Within r2SCAN, the (0001) surface of Pd2B in P-3m1 is found to have a surface energy of 1.18 J/m².

Within r²SCAN+rVV10, the (0 0 1) surface of Bi2OSe2 in P4/nmm, #129 is found to have a semilocal electron affinity of 4.59 eV and a semilocal ionisation energy of 5.55 eV.

Within r2SCAN, CaCu3Se3 in R-3, #148 is found to have an energy of formation of -0.75 eV per atom.

A dilute S impurity in C7V8 in P4_332, #212 was studied in r2SCAN, where its heat of solution of S on C's site equals 1.34 eV, its heat of solution of S on C's site at saturation equals 2.77 eV and its change of volume by one atom of S on C's site equals 9.6 Å³.

The (11-21) surface of Ba3N in P6_3/mcm, #193 was studied in r²SCAN+rVV10, where its surface energy equals 0.37 J/m².

Mg16Cr7NbN24 in Pm was studied in r2SCAN (remark: the magnetic order is undecided), where its net moment equals 0.15 μB per atom.

KLiMgTe2 in P2/m, #10 was studied in r2SCAN, where its bulk modulus equals 23 GPa.

Within r2SCAN, B4Ca2Rh5 in Fmmm, #69 is found to have a density of 7.08 g/cm³, an energy above competing phases of 4 meV/atom, a cohesive energy of 5.80 eV/atom and a states at Fermi level of 0.38 per eV per atom.

Experimentally, BaWO4 (I41/a) has a density of 6.35 g/cm³ (tetragonal). scheelite-type barium tungstate was studied in r²SCAN+rVV10, where its density equals 6.44 g/cm³, its energy above competing phases equals -64 meV/atom and its cohesive energy equals 6.55 eV/atom.

Within HSE06, LaFe3(BO3)4 in R32 is found to have a largest atomic moment of 4.06 μB, a magnetisation of 0.00 T and a lead of parallel spins over the best other order of -13 meV per magnetic atom.

The (1 1 0) surface of HfO32Pd23Sr8 in I-4m2, #119 was studied in r2SCAN, where its surface energy equals 1.53 J/m².

Ca7MnO32Sr24 in R3m, #160 was studied in PBE0 (remark: the magnetic order is undecided), where its net moment equals 0.08 μB per atom.

Within G₀W₀@r²SCAN, Ba2O8P2Sr in R-3m, #166 is found to have a calculated band gap by G0W0 of 8.54 eV.

PdSn6Sr2 in P-3m1, #164 was studied in r2SCAN, where its energy of formation equals -0.48 eV per atom.

CrHfSi in Pnma, #62 was studied in r2SCAN, where its volume equals 15.8 Å³ per atom.

Experimentally, Se (phase not stated) has a bulk modulus of 9.1 GPa (298 K, isothermal). Within r²SCAN+rVV10, Se in R-3 is found to have a bulk modulus of 16 GPa.